HSE06 ΔSCF on r2SCAN+rVV10 geometries gives a surface Si atom (bonded to 4 O, and to N of the adsorbate; 1.0 Å below the adsorbate-free surface's top heavy atom) beside intact adsorbed HfCp(NMe2)3 on dehydrated amorphous SiO2 with strained, exposed Si sites and 1.4 free OH/nm² (adsorbed at a surface density of 0.69 × 10¹⁴ per cm²) (remark: its lab check passed, but had no case like this; one small patch, and a learned potential made the glass; the surface is metastable, as it has a lower form; partly dissociated, with a bond stretched by over 18%) a Si 2p3/2 core-level binding energy (CLBE, from the surface's pre-adsorption vacuum level, aligned to one measured peak) of 108.46 eV and a Si 2p3/2 chemical shift referenced to the substrate's own Si 2p3/2 line of -0.39 eV.